## CH2CHCHCH2* dissociation to CH2CHCCH2* + H* on O/Rh(211) with 5.6 O atoms/nm², 1.07 nm² cell
rev-vdW-DF2 results
remark: this method missed its lab check on clean surfaces' barriers; the layer rearranges into a higher form than its reference, and a lower one may exist; the search may have missed a lower arrangement of the layer
forward barrier E_a,fwd, referenced to the adsorbed reactant: 1.13 eV
reverse reaction barrier with respect to separately adsorbed products: 0.60 eV
difference in gas-referenced transition-state energy between the covered and clean surfaces (covered − clean): 0.80 eV

## (CH3)2NNH2* dissociation to N(CH3)2* + NH2* on Ru(0001) with 1.9 chd/nm² preadsorbed, 1.59 nm² cell, chd: 1,3-cyclohexadiene
r²SCAN+rVV10//rev-vdW-DF2 results
remark: the same calculation in rev-vdW-DF2 missed its lab check on clean surfaces' barriers
forward barrier E_a,fwd, referenced to the adsorbed reactant: 0.41 eV

## NH3* dissociation to NH2* + H* on I/Mo(321) with 6.3 I atoms/nm², 1.11 nm² cell
RPBE//rev-vdW-DF2 results
remark: the barrier may be too high, as the path starts above the reactants' lowest state; the layer rearranges into a higher form than its reference, and a lower one may exist
forward barrier E_a,fwd, referenced to the adsorbed reactant: 1.36 eV
reverse reaction barrier with respect to separately adsorbed products: 1.88 eV
difference in gas-referenced transition-state energy between the covered and clean surfaces (covered − clean): 0.92 eV

## dissociation of adsorbed Al(CH3)2Cl into adsorbed Al(CH3)Cl and CH3 on the Al/Ni-terminated NiAl(110) surface bearing 3.2 PF3 per nm², 0.94 nm² cell
rev-vdW-DF2 results
remark: this method missed its lab check on clean surfaces' barriers; it may split as it lands
forward barrier E_a,fwd, referenced to the adsorbed reactant: 0.29 eV